Calculated properties

- Fe₆LiN₂Pd in #71: DFT (r2SCAN) formation energy per atom -0.16 eV/atom